DFT results

| crystal | symmetry | theory | result |
|---|---|---|---|
| Ge3 Li5 Sb1 | Amm2, no. 38 | r2SCAN | width of the hyperbolic range of photon energy 1.00 eV; chroma C* 1; lightness L* 86; redness a* 0.00; yellowness b* -1; least plasma energy over polarisations 2.75 eV |
| Au1 Ca1 | Cmcm, no. 63 | r2SCAN | width of the hyperbolic range of photon energy 0.00 eV; chroma C* 15; lightness L* 73; redness a* 14; yellowness b* 7; least plasma energy over polarisations 4.08 eV |
| ordered HgSe$_{0.8}$S$_{0.2}$ | R3m, no. 160 | r2SCAN+rVV10 | width of the hyperbolic range of photon energy 0.00 eV; chroma C* 4; lightness L* 64; redness a* -4; yellowness b* 1; share of sunlight that a flat surface absorbs 70 % |
| Ba1 Li2 Te6 Y4 | P3m1, no. 156 | r2SCAN | width of the hyperbolic range of photon energy 0.00 eV; chroma C* 13; lightness L* 42; redness a* 7; yellowness b* -10; least plasma energy over polarisations 0.56 eV |